## Al at the Σ5 symmetric tilt GB in bcc Mo with boundary plane (210) and tilt axis [001], substituting for Mo, 1.13 solute atoms per nm²
DFT-r2SCAN results
minimum Al-Mo distance: 2.55 angstrom
Bader charge of the Al solute: 1.36 e
expansion normal to the boundary relative to the clean boundary: -0.01 angstrom